## zircon (ZrSiO₄), P at the Zr position
r²SCAN with HSE06 band edges results
remark: the host's gap may be too narrow; this method missed its lab check
transition level (+1/-1) above E_v: 2.70 eV
transition level (+1/-1) below E_c: 3.75 eV

## Mg substituting for one Ta atom at a depth of 1.3 Å in Al-terminated Al₃Ta(110)
rev-vdW-DF2 results
remark: this method missed its lab check on pure metals
Mg_Ta defect formation energy with chemical potentials from solid Mg and solid Ta: 1.12 eV
E_segr from a like site at 4.0 Å depth to this site (negative if exothermic): -0.50 eV

## bare Au(111), ordered monolayer of the thiol C6HF5S (R-SH → RS* + ½ H2, R = pentafluorophenyl), 3.92 molecules per nm², 2 per cell
BEEF-vdW on rev-vdW-DF2 geometries results
remark: not checked against measurements; without the herringbone reconstruction
bare-surface work function Φ_0: 5.39 eV

## low-density amorphous InGaZnO₄ (5.53 g/cm³), Ga atom (bonded to 4 O at 1.83 to 1.86 Å) (the lower in coupling of 2 such), pristine, quenched model 4
r²SCAN with semicore states results
remark: such values missed their lab check; a learned potential made the glass
⁷¹Ga quadrupolar coupling constant C_Q: -13.6 MHz

## reaction [PtCl(OH)₅]²⁻ + Cl⁻ + H⁺ ⇌ [PtCl₂(OH)₄]²⁻ + H₂O in aqueous solution
ωB97M-V/SMD//B3LYP-D4 with 12 explicit outer waters plus a DLPNO-CCSD(T) correction found without them results
remark: not checked against measurements, and ωB97M-V/SMD's mean absolute error on binding constants is 1.8 log units
log_10 K (25 °C): 7.3

## Mg3In (R-3m), r2SCAN structure
r2SCAN results
average Fermi velocity: 9.59 ×10⁵ m/s

## pristine Si(001)(2×1), band of the rock of SiH3 bonded to Si (mixed with the antisymmetric Si-C stretch of C bonded to four Si; rock of SiH2 bonded to C and Si; the higher in wavenumber of 2 such; one mode per cell) at the reacting site after the step Si2H6(g) → Si2H5* + H* (at the two atoms of one dimer (bare Si and bare C)), supercell cross-section 2.4 nm²
PBEsol results
remark: the product may have lower forms; less sure, as it couples to atoms that were held
harmonic normal-mode frequency: 508 1/cm

## hexagonal silicon carbide (SiC) (P6₃mc, no. 186), single Shockley fault with Zhdanov notation (3,1) on (0001), 4H structure, Zhdanov numbers read going to the Si-terminated face, 2×10²⁰ valence-band holes per cubic centimetre
PBEsol on r²SCAN geometries results
remark: not checked against measurements
fault energy per unit area: 17.2 mJ/m²

## amorphous SiO₂ with 4.1×10¹⁴ OH/cm², tricarbonyl(cycloheptatriene)molybdenum adsorbed on a full inhibitor layer of butylphosphonic acid (bound by BuPO3H2 + OH* → PC4H10O3* + H2O; 3.4 per nm²), simulation cell cross-section 1.45 nm²
transition-state theory on HSE06-D3(BJ)//r²SCAN+rVV10 results
remark: not checked against measurements; one patch of a glass that a learned potential made; the slab has a lower form; with estimated vibrations
molecular desorption activation energy from the local Arrhenius slope at 250 °C: 0.56 eV
common logarithm of k_des in s⁻¹ for the molecularly adsorbed species leaving intact at 150 °C: 11.3
common logarithm of k_des in s⁻¹ for the molecularly adsorbed species leaving intact at 250 °C: 12.6

## elementary step cyclo[C(CH(CH₃)₂)CH₂CH₂C(CH₃)CHCH]* -> cyclo[C(CH(CH₃)₂)CHCH₂C(CH₃)CHCH]* + H* on the Ru(101̄1) surface
optB88-vdW//rev-vdW-DF2 results
remark: the same calculation in rev-vdW-DF2 missed its lab check
intrinsic activation energy of the surface step, from the adsorbed reactant: 0.00 eV
E_TS relative to the gas-phase reactant: -2.78 eV

## bare W(110), tricarbonyl(cycloheptatriene)molybdenum adsorbed on a full inhibitor layer of 3-hexyne (bound by hexyne → C6H9* + ½ H2; 3.4 per nm²), 1.48 nm² cell
transition-state theory on optB88-vdW//r²SCAN+rVV10 results
remark: not checked against measurements; with estimated vibrations
molecular desorption activation energy from the local Arrhenius slope at 250 °C: 0.63 eV
common logarithm of k_des in s⁻¹ for the molecularly adsorbed species leaving intact at 150 °C: 10.4
common logarithm of k_des in s⁻¹ for the molecularly adsorbed species leaving intact at 250 °C: 11.9
common logarithm of k_des in s⁻¹ for the molecularly adsorbed species leaving intact at 350 °C: 12.8

## gas-phase reaction e + BaCl → Ba⁺ + Cl + 2e
r²SCAN-D4//ωB97X-D3(BJ) results
remark: not checked against measurements
0 K thermochemical threshold energy: 9.96 eV

## cubic diamond (carbon), substitutional Ru impurity, neutral defects, 1 × 10²⁰ cm⁻³, 300 K, RTA
PBEsol (partly with r²SCAN force constants) + T-matrix and Boltzmann transport results
remark: the same calculation in r2SCAN missed its lab check; from a small supercell, whose images affect the defect strongly
frequency at which the cumulative κ_L reaches 50% of its total: 12 THz
phonon MFP at 50% thermal conductivity accumulation: 150 nm

## GeF₃-OSiH₃ + F⁻(aq) (Ge–O cleavage, SiGe oxide cluster model), associative pathway, 3 additional explicit waters, etchant concentration 1 mol/L
r²SCAN-D4/SMD//B3LYP-D4 results
remark: this method missed its lab check
Gibbs energy of activation at 25 °C taken as the largest increase from the reactants or any preceding minimum: 43.0 kJ/mol
log10 of the reaction rate per bond in 1/s from the Eyring equation at 25 °C with 1 M etchant: 5.3

## rocksalt-structured AlN with 25% of its cation sites taken by Mg and 25% by Si, fully relaxed, single Al₂₄Mg₁₂Si₁₂N₄₈ SQS
HSE06 on r²SCAN+rVV10 geometries results
remark: not checked against measurements
VBM position with the wurtzite VBM as zero, anion-aligned: -0.20 eV
ΔE_c relative to wurtzite (anion-aligned): 0.58 eV

## gas-phase reaction Ir(MeCp)(C4H6) → Ir(MeCp) + butadiene, C4H6: butadiene
ωB97M-V//PBE0-D3(BJ) results
remark: not checked against measurements
bond dissociation enthalpy at 298 K: 454.0 kJ/mol
Δ_rG (298 K, 1 bar): 388 kJ/mol
Δ_rG (500 K, 1 bar): 343 kJ/mol
Δ_rG (700 K, 1 bar): 298 kJ/mol

## electron-induced breakup of a free AsH₂(CF₃) molecule into structurally rearranged AsH(CF₃)⁺, a neutral hydrogen atom and 2 outgoing electrons
PBE0-D3(BJ)//ωB97X-D3(BJ) results
remark: not checked against measurements
0 K thermochemical threshold energy: 11.91 eV

## a-In–Ga–Zn–O with cation ratio In:Ga:Zn = 2:2:1, Ga atom (bonded to 4 O; 3.11 Å from the defect) at interstitial H (charge +1; as a hydroxyl; nearest metals In at 2.6 Å, In at 2.8 Å, In at 2.9 Å, In at 3.0 Å and Ga at 3.1 Å)
r2SCAN results
remark: such values missed their lab check; a learned potential made the glass; the sign means little, as η is near 1
⁷¹Ga quadrupolar coupling constant C_Q: -10.4 MHz
EFG asymmetry parameter η: 0.99

## gaseous MoBr2(CO)3, name: dibromotricarbonylmolybdenum
PBE0-D3(BJ)//ωB97X-D3(BJ) results
remark: not checked against measurements; a ground state's spin is unsure
IE_v: 8.63 eV
adiabatic ionization energy: 8.29 eV
EA_vert: 2.50 eV
AEA: 3.30 eV

## rutile TiO₂ with 2 Ti replaced by Sc and 1 oxygen vacancy in a supercell of 16 formula units, lowest-energy configuration in the search, zero-stress geometry, symmetry P1, a ≤ b along the parent rutile axes
PBEsol results
remark: the same calculation in r2SCAN+rVV10 missed its lab check; the rutile cell can't hold a distortion that may lower it; the cell is polar, so this may be a frozen ferroelectric's response; undoped rutile TiO2 comes out much too soft
soft-mode wavenumber along a: 117 1/cm
frequency of the b-polarised soft phonon: 117 1/cm
soft-mode frequency (E ∥ c): 41 1/cm
fractional soft-mode contribution to ε_ion along a: 0.11
soft-mode fraction of the ionic dielectric tensor component ε_ion,bb: 0.11
fractional soft-mode contribution to ε_ion along c: 0.74

## amorphous oxide of In and Zn in the atomic ratio 1:1, In atom (bonded to 5 O and 1 H; to 5 O without the defect; 2.04 Å from the defect) at interstitial H (charge -1; as H on metal; nearest metals In at 1.8 Å, In at 2.0 Å, In at 2.9 Å, In at 2.9 Å and In at 3.0 Å)
LAK on r²SCAN geometries results
remark: such values missed their lab check, which had only other elements; a learned potential made the glass; usually not the lowest form at this charge
¹¹⁵In nuclear quadrupole coupling constant (C_Q): 166 MHz

## gas-phase dissociative electron attachment e⁻ + AlH2(OtBu) → AlH(OtBu)⁻ + H
CCSD(T)//ωB97X-D3(BJ) results
remark: not checked against measurements
0 K thermochemical threshold energy: 2.39 eV

## hydroxylated monoclinic HfO2(-111), with 2.3 terminal OH and 2.3 bridging OH per nm², reaction O-H* + HfCp(NMe2)3 → O-Hf(C5H5)(NMe2)2* + HNMe2 (first ligand exchange), 1.31 nm² cell
r²SCAN+rVV10 results
remark: this method missed its lab check on barriers; a barrierless path may exist; a higher saddle may lie on the way; a lower path may exist; includes a rearrangement after desorption
overall energy barrier including desorption (largest rise from any state to a later one): 0.03 eV

## bare amorphous Al2O3, surface Al atom (bonded to 4 O, and to O of the adsorbate; 2.4 Å below the adsorbate-free surface's top heavy atom) beside intact adsorbed H2O, coverage 0.90 per nm²
r²SCAN+rVV10 results
remark: one small patch, and a learned potential made the glass; at best metastable, as a reacted form is lower
shortest Al–O bond length: 1.79 Å
longest Al–O bond length: 1.90 Å
substrate–adsorbate bond distance d(Al–O): 1.99 Å

## the gas-phase reaction HF + Si(NH2)4 → NH3 + SiF(NH2)3, second reactant: a molecular model of an amino group; surface modeled: silicon nitride
PBE0-D3(BJ)//ωB97X-D3(BJ) results
remark: not checked against measurements
heat of reaction ΔH at 298 K: -89.2 kJ/mol

## reaction of SiH₃N(CH₃)₂ with SiH₄ to form CH₃N(CH₃)SiH₂SiH₃ and H₂ in the gas phase
PBE0-D3(BJ)//ωB97X-D3(BJ) results
remark: not checked against measurements
heat of reaction ΔH at 298 K: 8.1 kJ/mol

## LaRu4P12 (Im-3), r2SCAN structure
r²SCAN + Boltzmann transport with a constant mean free path results
remark: this method missed its lab check
initial slope dρ_H/dB of the ordinary Hall resistivity at 295 K (negative if electron-like): 1.97 ×10⁻¹⁰ m³/C

## layer of adsorbed CO on Si-terminated TiSi(210) (lattice parameters b < c < a), cell cross-section 0.97 nm^2
rev-vdW-DF2 results
remark: a forced packing, past saturation
surface work function at 14.4 adsorbates/nm²: 6.19 eV
adsorbate Bader charge, averaged over the adlayer, at 14.4 adsorbates/nm²: -0.39 e

## diffusion of the Si vacancy along the coincidence interface of B20 CoSi(001) with Ru(0001), heterointerface cell of 5:15 surface cells at 11.6°, Ru lattice strained to fit by 2.5% and -1.4%
r2SCAN results
remark: this method missed its lab check; an idealized interface; the host has moments that may be an artifact; not relaxed in its magnetic state; the interface was relaxed in a higher electronic state
defect formation energy at the boundary minus that of the same defect in bulk CoSi: -0.90 eV

## gaseous MoMe2⁻, sextet, anion of: dimethylmolybdenum
ωB97M-V//ωB97X-D3(BJ) results
remark: a ground state's spin is unsure
electronic energy of the S = 3/2 state relative to the S = 5/2 state: -0.02 eV

## alpha-quartz germanium oxide (P3₁21, no. 152), O monovacancy, spin-1/2 center with charge +1 and roughly C1 symmetry
DD-PBE0 on HSE06 geometries results
remark: this charge is never the stable one
total spin population on the Ge atoms: 0.65 electrons
total spin population on the O atoms: 0.35 electrons

## gas-phase SiH₂Cl₂ activation by RhH(CO)₃ through oxidative addition to yield RhH₂(SiHCl₂)(CO)₃
collision-limit rate theory on CCSD(T)//ωB97X-D3(BJ) results
remark: the same calculation in ωB97M-V missed its lab check on rates; no saddle was found, and the real rate may be far lower; may be far slower at low pressure
common logarithm of an upper bound on the second-order rate coefficient in cm³ molecule⁻¹ s⁻¹ at 100 °C in the infinite-pressure limit: -9.6
common logarithm of an upper bound on the second-order rate coefficient in cm³ molecule⁻¹ s⁻¹ at 200 °C in the infinite-pressure limit: -9.5
common logarithm of an upper bound on the second-order rate coefficient in cm³ molecule⁻¹ s⁻¹ at 300 °C in the infinite-pressure limit: -9.5
common logarithm of an upper bound on the second-order rate coefficient in cm³ molecule⁻¹ s⁻¹ at 400 °C in the infinite-pressure limit: -9.6